{"compound": "ordered Si₀.₅Ge₀.₅", "space_group": "P6₃/mmc, hexagonal", "method": "DFT (r2SCAN)", "cell volume per atom [Å³/atom]": 17.8}
{"compound": "cubic Laves phase CaAl₂", "method": "DFT-PBE", "DOS near E_F (about ±0.2 eV) [states/eV per atom]": 0.474}
{"compound": "MnCrGa₂", "space_group": "Fm3̄m, cubic", "method": "DFT (LDA)", "cell volume per atom [Å³/atom]": 12.3}
{"compound": "Mn₄OF₆", "space_group": "Ccce, orthorhombic", "method": "PBE+U", "maximum atom-resolved spin moment [μB]": 4.660}
{"compound": "ordered WS₀.₇₅Se₁.₂₅", "space_group": "P3m1, trigonal", "system": "ε_biax = +3% in the (0001) plane", "method": "PBE+D3(BJ)", "out-of-plane strain ε_⊥ for the (0001) orientation [%]": -1.042}
{"compound": "Tl₂SbBi", "space_group": "P4/mmm, tetragonal", "method": "DFT (LDA)", "cell volume per atom [Å³/atom]": 28.7}
{"compound": "K2OsBr6", "space_group": "Fm-3m", "system": "-1% uniaxial strain along [001]", "method": "DFT-PBEsol", "DOS near E_F (about ±0.2 eV) [states/eV per atom]": 0.523, "spin polarization near the Fermi level [%]": -94.93, "maximum atom-resolved spin moment [μB]": 1.392, "E_strained − E_unstrained [meV atom⁻¹]": 0.130, "uniaxial stress (tension positive) [GPa]": -0.119}
{"compound": "NbWReS₆", "system": "two-dimensional (2D) nanosheet, +3.6% in-plane biaxial strain", "method": "HSE06@PBE", "E_vac − E_VBM [eV]": 5.72}
{"compound": "SrAl₂ZrO₆", "space_group": "I4̄2m, tetragonal", "system": "under 5 GPa", "method": "DFT-PBEsol", "calculated lowest direct band-gap energy E_dir [eV]": 2.819}
{"compound": "PtNi₃Ge₄", "space_group": "Pm, monoclinic", "system": "ε_biax = +1% in the (100) plane, all other strains zero", "method": "PW91", "DOS near E_F (about ±0.2 eV) [states/eV per atom]": 0.376}
{"compound": "alpha-MgCl₂", "method": "revPBE+D3", "elastic modulus C33 [GPa]": 28.59, "elastic modulus C44 [GPa]": 8.57, "Poisson's ratio (Hill)": 0.240}
{"compound": "K₂NiFeF₇", "space_group": "Imma, orthorhombic", "method": "PBE+U", "net magnetic moment μ [μB/atom]": 0.27}
{"compound": "ZrPtAs₂Cl₂", "space_group": "P2/m, monoclinic", "system": "under 6 GPa", "method": "PBE+D3(BJ)", "cell volume per atom [Å³/atom]": 18.9}
{"compound": "Mo3ReS4Se4", "space_group": "P3m1", "system": "+2% biaxial strain in the (0001) plane, other dimensions held", "method": "RPBE", "remark": "doubtful", "DOS near E_F (about ±0.4 eV) [states/eV per atom]": 0.291}
{"compound": "InGaZnO₄", "space_group": "R3m, rhombohedral", "system": "ε_biax = -0.75% in the (0001) plane", "method": "HSE03", "calculated lowest direct band-gap energy E_dir [eV]": 2.567, "experimental value": "unstrained InGaZnO4 (R-3m): band gap = 3.5 eV (single crystal)"}
{"compound": "VZrTi2Si8", "space_group": "Amm2", "method": "DFT-PBEsol", "DOS near E_F (about ±0.4 eV) [states/eV per atom]": 0.381}
{"compound": "W₃ZrS₈", "space_group": "P6̄m2, hexagonal", "method": "GFN1-xTB (tight binding)", "calculated bandgap energy [eV]": 0.17}
{"compound": "Ca₂BiNbO₆", "space_group": "Pmm2, orthorhombic", "method": "HSE06@PBE", "calculated bandgap energy [eV]": 2.59}
{"compound": "HfNiGe", "space_group": "F4̄3m, cubic", "system": "with the lattice vectors of HfNiSn", "method": "WC", "calculated bandgap energy [eV]": 0.49}
{"compound": "Sr₂SnHfO₆", "space_group": "Fm3̄m, cubic", "method": "MACE-MPA-0 (machine-learned potential)", "E_form [eV atom⁻¹]": -2.95}
{"compound": "PtPdSnSi", "space_group": "Pmc21", "method": "LAK", "DOS near E_F (about ±0.2 eV) [states/eV per atom]": 0.216}
{"compound": "Ti₂RuIrO₈", "space_group": "Cmm2, orthorhombic", "system": "uniaxially strained by -3% along [010]", "method": "SevenNet-0 (machine-learned potential)", "E_strained − E_unstrained [meV atom⁻¹]": 8.365, "uniaxial stress (tension positive) [GPa]": -8.117}
{"compound": "AlGaPAs", "space_group": "Pmc2₁, orthorhombic", "system": "applied [001]–[010] shear of +1.2%", "method": "DFT-PBEsol", "mean nearest-neighbour (NN) spacing [Å]": 2.386, "shortest As nearest-neighbour distance [Å]": 2.437, "longest As bond length in the first coordination shell [Å]": 2.453}
{"compound": "MgCd₂Zn₂Te₅", "space_group": "Imm2, orthorhombic", "system": "ε_biax = -1% in the (001) plane", "method": "DFT-PBEsol", "reciprocal of the direction-averaged inverse hole effective mass [m_e]": 0.207, "E_strained − E_unstrained [meV atom⁻¹]": 1.015, "average in-plane normal stress (+ tensile, − compressive) [GPa]": -0.492}